First-principles data

FeSi-type ruthenium monosilicide by r²SCAN, Reuss's bound at 300 K → bulk modulus (Reuss bound) at 300 K calculated with r²SCAN 215.5 GPa
GeNb2O6 (C2/c) by HSE06 hybrid DFT → calculated E$_{g}$ (direct) 2.80 eV